Simulation summary

[r2SCAN] Ti5NbC3 (space group C2/m): shear modulus = 119 GPa, Young's modulus E = 298 GPa
[r2SCAN] samarium disilicate (Sm2Si2O7) (space group Fd-3m, #227): shear modulus = 130 GPa, Young's modulus E = 329 GPa
[r2SCAN] L12 NbZn3 (space group Pm-3m): shear modulus = 81 GPa, Young's modulus E = 204 GPa
[r2SCAN+rVV10] Er(OH)Se (space group P21/m): shear modulus = 32 GPa, Young's modulus E = 84 GPa
[LDA] B20 CoSi (space group P213): shear modulus = 133 GPa, Young's modulus E = 340 GPa
[r2SCAN] Hf6Ni7Ga16 (space group Fm-3m, #225): shear modulus = 73 GPa, Young's modulus E = 188 GPa
[r2SCAN+U] RhMo7(P2O7)8 (space group P-1, #2): shear modulus = 48 GPa, Young's modulus E = 116 GPa
[r2SCAN] Sr2CaRh (space group Cmcm): shear modulus = 12 GPa, Young's modulus E = 30 GPa
[r2SCAN] ZrNi3P2 (space group C2/m): shear modulus = 86 GPa, Young's modulus E = 225 GPa
[r2SCAN] LiNd2Si2 (space group P4/mbm): shear modulus = 39 GPa, Young's modulus E = 97 GPa
[r2SCAN] L12 AgAu3 (space group Pm-3m): shear modulus = 23 GPa, Young's modulus E = 66 GPa
[r2SCAN+rVV10] SbAsS3 (space group Pnma, #62): shear modulus = 13 GPa, Young's modulus E = 33 GPa
[r2SCAN] KCuO (space group I4/mmm, #139): shear modulus = 15 GPa, Young's modulus E = 40 GPa
[r2SCAN+rVV10] Sr2Ta5O9 (space group P4/mmm, #123): shear modulus = 124 GPa, Young's modulus E = 312 GPa
[r2SCAN] NaHf3N4 (space group C2/m, #12): shear modulus = 164 GPa, Young's modulus E = 393 GPa
[r2SCAN+rVV10] Sc3Si2 (space group P4/mbm): shear modulus = 69 GPa, Young's modulus E = 167 GPa
[r2SCAN] PrZn11 (space group I41/amd, #141): shear modulus = 58 GPa, Young's modulus E = 145 GPa
[r2SCAN] Fe6BP (space group C2): shear modulus = 77 GPa, Young's modulus E = 204 GPa
[r2SCAN+rVV10] Tl6SnBr8 (space group Fm-3m, #225): shear modulus = 6 GPa, Young's modulus E = 17 GPa
[r2SCAN+rVV10] tin sesquiselenide (Sn2Se3) (space group P-3m1, #164): shear modulus = 17 GPa, Young's modulus E = 45 GPa
[r2SCAN] Co9Ge4B2 (space group I-42m, #121): shear modulus = 94 GPa, Young's modulus E = 245 GPa
[r2SCAN] CoGa3 (space group P42/mnm): shear modulus = 71 GPa, Young's modulus E = 176 GPa
[r2SCAN] Pt5InSi (space group P4/mmm, #123): shear modulus = 75 GPa, Young's modulus E = 202 GPa
[r2SCAN] V2Os3Al (space group P4/mmm, #123): shear modulus = 158 GPa, Young's modulus E = 401 GPa